A neutral Cr-on-Al antisite (12-fold site) in Ta3CrAl2C2 [P3m1] (32-atom cell) was studied in DFT-HSE06, where its density of states within about 0.4 eV of the Fermi energy equals 0.247 states/eV per atom, its DOS spin polarization near E$_F$ equals 3.80 %, its M$_{tot}$ per cell equals 12.38 μ_B and its largest single-site spin moment (m$_{max}$) equals 3.705 μ_B.
Within PET-OMAD-S (machine-learned potential), In$_{Au}$ in tetra-auricupride (AuCu) (1 out of 16) (remark: doubtful: it relaxed to a cell whose proportions differ from the given one's by over 8%) is found to have a substitution energy E$_{sub}$ of 0.07 eV.
Within DFT-PBEsol, Al$_{Sn}$ in La$_2$SnGe$_2$ [P4/mbm, tetragonal] (1 out of 6) is found to have a density of states within about 0.4 eV of the Fermi energy of 0.464 states/eV per atom.
V$_{S}^{×}$ in WSSe [Pnnm, orthorhombic] (24-atom supercell, referenced to the pure elements) was studied in DFT (LDA) (remark: doubtful: it includes the strain energy of another functional's geometry), where its formation enthalpy equals 4.03 eV.